First-principles data

optB88-vdW//rev-vdW-DF2 predicts that the elementary step SiH$_2$I$_2$* → SiHI$_2$* + H* on the Si termination of tetragonal MoSi$_2$(112) at 8.1 nm⁻² Cl precoverage (surface cell area 1.24 nm²) (remark: the same calculation in rev-vdW-DF2 missed its lab check on clean surfaces' barriers; the layer has a lower arrangement that the search missed; the surface itself rearranges; the layer rearranges into a higher form than its reference, and a lower one may exist; may include a further rebuilding of the surface; the clean surface was searched harder than the layer; it binds differently on the clean surface) has a change in transition-state energy from the clean surface, with both energies relative to the gas of 2.21 eV.
r2SCAN+rVV10 predicts that polar orthorhombic ZrO$_2$ (S.G. 29, Pca21), 1.56% O site vacancies, uncompensated (sharing the in-plane lattice of the polar phase's (111) film at -2% biaxial strain, in the orientation where its own energy is lowest, Zr$_{32}$O$_{63}$ computational cell) has a cell volume normalised by the number of cation sites of 33.04 Å3 and a mean biaxial stress (tension positive) of -8.3 GPa.
r2SCAN+rVV10 predicts that the reaction Si-CH3 + HBr → Si-Br + CH4 of one molecule with one Si-CH3 bond in organosilicate glass (SiCOH) with one methyl group to three Si (modelled as Si30C10O55H30) (at one 1.83 Å bond picked for a low transition state, with the attacked Si bonded to 3 O and 1 C, and the leaving C to 3 H and 1 Si at angles of 110°, 110° and 112° to the bond) (remark: this method missed its lab check on reaction energies; the glass is a bond-switching model) has a free energy change of the reaction at 25 °C with the by-product evolved as gas and every gaseous species at 1 bar of -0.80 eV, a free energy change of the reaction at 400 °C with the by-product evolved as gas and every gaseous species at 1 bar of -0.75 eV and a free energy change of the reaction at 900 °C with the by-product evolved as gas and every gaseous species at 1 bar of -0.65 eV.
DD-RSH-CAM gives Ce substituting for C (CeC) in Si$_2$CN$_4$ (space group Aea2) (remark: this charge state isn't settled) a shortest Ce–N bond length, q = -4 of 2.00 Å and a displacement of Ce from the lattice site in charge state -4 of 1.26 Å.
PBEsol gives HfO$_2$ (polar orthorhombic, Pca2_1) with Ca on 3.12% of cation sites and O-site vacancies of which 1.56% of O sites are compensating and 1.56% uncompensated (cell and ions relaxed to zero stress, single Hf$_{31}$CaO$_{62}$ SQS cell, single-domain state, 1 along the long axis, 3 along P measured from the fluorite phase) (remark: not checked against measurements) a d33 of -2.3 pm/V, a d31 of -1.8 pm/V, a d32 of -2.0 pm/V, a d15 of -2.0 pm/V, a d24 of 7.9 pm/V and an effective d33,f of a film clamped by its substrate, along c of -3.53 pm/V.
HSE06 on r2SCAN geometries gives an O atom (bonded to 4 In at 2.09 to 2.25 Å) in amorphous In-Ga-Zn oxide (In:Ga:Zn = 10:1:1) (defect-free, quenched sample 7) (remark: such values missed their lab check; a learned potential made the glass) an oxygen-17 quadrupolar coupling C_Q of -3.77 MHz.
r2SCAN+rVV10 predicts that rocksalt-structured Zn$_{0.67}$Mg$_{0.33}$O with substitutional Ce (4.17% of cation sites) and charge-compensating cation vacancies (4.17% of cation sites) (0 GPa, Zn$_{28}$Mg$_{16}$Ce$_2$O$_{48}$ quasirandom supercell, single configuration) (remark: not checked against measurements) has an a-axis lattice parameter of 4.276 Å.
LAK on r2SCAN geometries predicts that an In atom (bonded to 5 O; 3.51 Å from the defect) at interstitial H (charge -1; as a hydroxyl; nearest metals Ga at 2.3 Å, Ga at 2.6 Å, In at 2.6 Å, In at 2.9 Å and Ga at 3.1 Å) in In-Ga-O in the amorphous phase (In:Ga at. ratio 1:1) (remark: such values missed their lab check, which had only other elements; a learned potential made the glass; metals trap two of the electrons, and in HSE06 such forms are almost never as stable as charge +1; includes a lasting rearrangement of the glass) has a C_Q(¹¹⁵In) of 265 MHz.
LDA gives (Bi, F) co-doped rutile TiO$_2$ with 1 Bi replacing Ti and 1 F replacing O in 16 formula units (minimum-energy configuration among those tried, full stress relaxation, space group 42, ideal-rutile a ≤ b) (remark: the same calculation in PBEsol on the r2SCAN+rVV10 structure missed its lab check; the rutile cell can't hold a distortion that may lower it) a clamped-ion permittivity ε$_∞$,a of 7.10, a b-axis optical permittivity of 7.10 and an optical-frequency dielectric constant for E ∥ c of 8.51.
PBEsol gives Sn adatom at a close-packed Rh(100) step (remark: the same calculation in r2SCAN+rVV10 missed its lab check on barriers) a diffusion barrier for hops on the terrace above the step of 0.763 eV, a barrier to adatom hopping along the ascending step edge, on the lower terrace side of 0.512 eV, a downhill hopping barrier across the step, from the upper edge of 1.109 eV, a saddle-point energy for hopping down the step relative to the terrace-diffusion saddle point of 0.427 eV, a downhill exchange barrier at the step, from the upper edge of 1.416 eV and a Schwoebel barrier for exchange at the step edge (descent saddle less terrace saddle) of 0.734 eV.
HSE06 (relaxed in HSE06) gives interstitial O in amorphous In-Zn oxide (In:Zn = 1:1) (at a site where it rests at charge 0 as a peroxide ion, with O bonded to Zn at 1.96 Å, Zn at 2.09 Å, and O bonded to Zn at 2.06 Å, In at 2.13 Å) (remark: a learned potential made the glass; not checked against measurements, and a related check on crystals missed; one site in one model) an effective Hubbard correlation energy U of the defect of -0.79 eV.
rev-vdW-DF2 gives Co(CO)$_4$* + O* -> Co(CO)$_3$* + CO$_2$* on Co (0001) (remark: this method missed its lab check; a ligand is bound by another atom than usual; a lower path, on which other bonds change too, may exist; only an estimate, as no saddle converged) a transition-state energy relative to the separately adsorbed reactants of 2.11 eV.
r2SCAN predicts that an O atom (bonded to 3 Ga; 2.70 Å from the defect) at interstitial H (charge -1; as a hydroxyl; nearest metals Ga at 2.3 Å, Ga at 2.4 Å, Ga at 2.6 Å, Zn at 2.7 Å and Ga at 3.1 Å) in Ga-Zn-O in the amorphous phase (Ga:Zn at. ratio 5:1) (remark: such values missed their lab check; a learned potential made the glass; metals trap two of the electrons) has an oxygen-17 quadrupolar coupling C_Q of 6.38 MHz and an electric field gradient asymmetry parameter of 0.04.
PBE0-D3(BJ)/SMD//B3LYP-D4 predicts that the Hf(OH)$_3$-NHHf(OH)$_3$ + OH⁻ reaction in water (Hf–N cleavage, cluster model of an oxidized Hf nitride surface) (with 3 extra water molecules treated explicitly, 1 mol L⁻¹ etchant, via hydrolysis) (remark: this method missed its lab check; includes the metal's uptake of water; the metal may hold too few waters; forms with a further bridge, which can be much lower, were left out) has a ΔG(separated reactants → reactant complex) at 25 °C of -173.1 kJ/mol, a Gibbs free energy of activation for Hf–N bond cleavage at 25 °C relative to the separated reactants of -120.6 kJ/mol and a Gibbs free energy change from the separated reactants to the product complex at 25 °C of -204.2 kJ/mol.
HSE06 gives Zr on Mg's site in MgO (space group Fm-3m) (charge +1, spin 1/2, about D4h symmetry, nucleus: O with 6 Mg at 2.07 to 2.11 Å, 4.71 Å from the atom with the most spin, mean of 8 alike) a ¹⁷O Fermi contact term of -1.07 MHz, a ¹⁷O dipolar hyperfine coupling T (A∥ = a$_{iso}$ + 2T) of -0.21 MHz, a quadrupolar coupling constant χ of oxygen-17 of 0.16 MHz, an asymmetry parameter η of 0.14 and a net spin within the atom's Voronoi cell of 0.001 electrons.
HSE06 predicts that Ni substituting for La (NiLa) in hexagonal La$_2$O$_3$ (charge -1, spin 1, about C3v symmetry, nucleus: Ni with 4 O at 2.00 to 2.03 Å, part of the defect and with the most spin) has a net spin within the atom's Voronoi cell of 1.784 electrons, an atomic s spin population ρ$_s$ (PAW sphere) of 0.008 electrons, an atomic p spin population ρ$_p$ (PAW sphere) of 0.014 electrons and a d-projected spin magnetization within the atom's PAW sphere of 1.700 electrons.
r2SCAN gives an O atom (bonded to 2 In and 2 Zn; to 2 In and 1 Zn without the defect; 3.03 Å from the defect) at an O vacancy (charge +2; the missing O was bonded to 2 In and 2 Zn; nearest metals Zn at 1.9 Å, In at 1.9 Å, Zn at 2.0 Å, In at 2.5 Å and Zn at 3.0 Å) in In-Zn-O in the amorphous phase (In:Zn at. ratio 1:2) (remark: not checked against measurements; a learned potential made the glass; without the cell's charged background, about 0.2 eV higher per unit of positive charge; with the core hole its sign may differ) an O 1s XPS binding energy shift (initial-state approximation) referenced to the mean of all O sites in the defect-free film of -0.04 eV and an O 1s binding energy shift without final-state effects, relative to the same atom in the absence of the defect of 0.29 eV.
r2SCAN on HSE06 geometries predicts that F on O's site next to La on Zr's site in monoclinic ZrO2 (space group P21/c) (charge +1, spin 1/2, on the O site with 3 Zr at a mean 2.09 Å, about C1 symmetry, nucleus: Zr with 7 O at 2.02 to 2.37 Å, 2.12 Å from the atom with the most spin) (remark: a lower, rearranged state exists; the isotropic part lacks core polarization; in a test radical the isotropic part was over 25% off the all-electron value) has a ⁹¹Zr anisotropic hyperfine coupling constant b (A∥ = a + 2b) of -1.32 MHz.
r2SCAN+rVV10 gives SiHMe3 adsorbed on bare bixbyite Y2O3(111) (undissociated, 0.52 molecules/nm²) (remark: at best metastable, as a reacted form is lower in r2SCAN+rVV10) an adsorbate charge state from Bader charge analysis (net charge, electron gain negative) of -0.03 e and a vacuum level shift ΔE$_{vac}$ due to adsorption of -0.37 eV.
ωB97X-D3(BJ) gives the gas-phase abstraction TS connecting the reactants ZrF$_4$ + SiCl$_3$ to the products ZrF$_3$ + SiCl$_3$F (doublet PES) an excess of spin-up over spin-down electrons on the first reactant's atoms of 0.09.
r2SCAN-D4/SMD//B3LYP-D4 predicts that the aqueous cleavage of the Si-H bond of SiH(CH3)2-H (a cluster model of hydrogen-rich SiC or SiCO) by F⁻ (3 further explicit waters, etchant at 1 mol/L, associative path) (remark: this method missed its lab check) has a ΔG(separated reactants → reactant complex) at 25 °C of 30.7 kJ/mol, a ΔG of TS1 for Si-F bond formation at 25 °C with respect to the separate reactants of 85.5 kJ/mol, a ΔG(separated reactants → Int2) at 25 °C, with the bond cleaved and a new substituent on the central atom of 86.6 kJ/mol, a free energy of the H-transfer transition state TS3 relative to the isolated reactants at 25 °C of 85.1 kJ/mol and a Gibbs free energy change from the separated reactants to the product complex at 25 °C of -8.9 kJ/mol.
r2SCAN on HSE06 geometries predicts that the Y-Y pair (YAl–YAl) in alpha-Al$_2$O$_3$ (charge -1, spin 1/2, about C1 symmetry, nucleus: Al with 6 O at 1.81 to 1.99 Å, 4.73 Å from the atom with the most spin) (remark: the isotropic part lacks core polarization) has an a$_{iso}$(²⁷Al) of 48.6 MHz and an axial part b of the aluminum-27 hyperfine interaction (A∥ = A$_{iso}$ + 2b) of 1.48 MHz.
r2SCAN with HSE06 band edges predicts that Rh substituting for Zn (RhZn) in ordered ZnSe$_{0.25}$S$_{0.75}$ (space group P-43m) (alloy with ordered site occupancies) (remark: less sure for a partly filled d or f shell; a charge may not be stable; the host's gap may be too narrow) has a (+/2+) double donor level above the valence band of 0.21 eV and a (+/2+) double donor level below the conduction band of 2.83 eV.
CCSD(T)//ωB97X-D3(BJ) gives the gas-phase dissociative ionization e⁻ + As(NMe2)3 → As(NMe2)2⁺ + NMe2 + 2 e⁻ (remark: not checked against measurements) a 0 K thermochemical threshold energy of 8.31 eV.
RPBE//r2SCAN+rVV10 gives the removal of one surface atom as Ru(g) on initially clean Ru(10-10) after adsorption of 1.1 S atoms per nm² (0.92 nm² surface cell) (remark: not checked against measurements; an upper bound; its electronic state is in doubt; r2SCAN+rVV10's magnetism here may be an artefact) a lowest removal energy found among the sites, with any ligands supplied by the surface of 6.92 eV.
r2SCAN gives wurtzite-structure AlN containing 16.7 at.% calcium and 16.7 at.% hafnium relative to total cations ((0001) layer under equibiaxial strain of -2%, one Al$_{32}$Ca$_8$Hf$_8$N$_{48}$ special quasi-random cell, domain-wall-free polarity inversion through the h-BN-like layered structure) (remark: not checked against measurements) a transition-state energy for polarization switching, relative to the initial polar state of 449.5 meV per formula unit, an end-point energy difference of the switching path (final minus initial) at fixed dopant arrangement of -14.0 meV per formula unit and a ferroelectric polarization P$_s$ along c, half of the total reversal 2P_s of 123.4 μC/cm².
HSE06 predicts that the C-Ta pair (CO–TaHf) in polar orthorhombic HfO$_2$ (space group Pca2$_1$) (most stable configuration of each charge state) (remark: not checked against measurements) has a lowest principal value of the defect elastic dipole, q = -1, Fermi energy at the valence-band maximum (expansion positive) of 1.1 eV, an elastic dipole P$_{mid}$ (intermediate eigenvalue, positive for outward expansion of the crystal), charge -1, E$_F$ = VBM of 4.8 eV and a P$_1$ in the -1 charge state for E$_F$ = E$_v$ (elastic dipole principal values ordered P$_1$ ≥ P$_2$ ≥ P$_3$, positive for dilatation of the crystal) of 6.9 eV.
rev-vdW-DF2 predicts that the reaction Al(CH3)* → Al* + CH3* on Al/Rh-terminated RhAl(110) precovered with 5.9 Al(CH3) per nm² (surface cell area 1.01 nm²) (remark: this method missed its lab check on clean surfaces' barriers; the barrier may be too high, as the path starts above the reactants' lowest state; the saddle has no imaginary mode on a rigid slab) has an activation energy (E$_a$) relative to the adsorbed reactant state of 1.84 eV and a change in transition-state energy from the clean surface, with both energies relative to the gas of 1.31 eV.
r2SCAN + harmonic transition-state theory predicts that the •Si≡C3 defect near the SiO$_2$/4H-SiC(11-20) interface (0.8 Å into the 4H-SiC from interface 2, total charge -1, reaction: Si-H → H in one of that atom's back bonds) (remark: one path at one site in one model; only H's modes are counted; no tunnelling; the same calculation in HSE06 missed its lab check) has a reverse H/D kinetic isotope effect at 125 °C of 2.0 and a reverse H/D kinetic isotope effect at 400 °C of 1.7.
transition-state theory with Eckart tunneling on ωB97M-V//ωB97X-D3(BJ) predicts that the gas-phase reaction Rh(Me-amd)(CO)$_2$ + CH$_3$ → Rh(CH$_3$NC(CH$_2$)NCH$_3$)(CO)$_2$ + CH$_4$ (Me-amd: N,N'-dimethylacetamidinate) (remark: not checked against measurements) has a log₁₀ reaction probability per collision (100 °C, high-pressure limit) of -9.6, a log₁₀ reaction probability per collision (200 °C, high-pressure limit) of -8.8, a log₁₀ reaction probability per collision (300 °C, high-pressure limit) of -8.1 and a log₁₀ reaction probability per collision (400 °C, high-pressure limit) of -7.6.
LDA predicts that monolayer SiGeSe$_2$ in the SnS structure, Si and Se on top, Ge and Se at the bottom (diagonal polar variant, own equilibrium lattice constants) (remark: not checked against measurements; the gap closes, so it's sensitive to the k-mesh) has a relative energy E$_{rel}$ with the polar configuration as reference of 11.60 meV per 4-atom cell.
DD-PBE0 on HSE06 geometries predicts that Zr on Al's site next to a vacancy of N in wurtzite AlN (space group P63mc) (charge -1, spin 1/2, about Cs symmetry, nucleus: Al with 4 N at 1.87 to 1.90 Å, 3.32 Å from the atom with the most spin, mean of 2 alike) has a ²⁷Al quadrupolar coupling constant of 1.96 MHz and a net spin within the atom's Voronoi cell of 0.002 electrons.